| formula | space group | method | result |
|---|---|---|---|
| TlTc2O8 | P-1 | G₀W₀@r2SCAN | calculated E_g,dir − E_g (G0W0, no excitonic effects) 0.15 eV |
| SSe2 | C2 | HSE06 | calculated minimum direct band gap 3.08 eV; calculated band gap in the presence of spin-orbit coupling 2.82 eV; theoretical density 3.12 g/cm3; signed distance to the hull of all other phases (positive above) 35 meV atom⁻¹ |
| AcRhSi3 | I4mm | r²SCAN | atomic volume 19 Å3/atom |
| F3InK | P2_1/c | r2SCAN+rVV10 | ΔE_f -2.7 eV per atom |